With hybrid DFT (HSE06), we obtain for SiTe [Cmc21] a theoretical E_g (direct) of 1.06 eV. Calculations on hexagonal Na3Sr3GaP4 [No. 186] with hybrid DFT (HSE06) yield a theoretical E_g (direct) of 1.41 eV.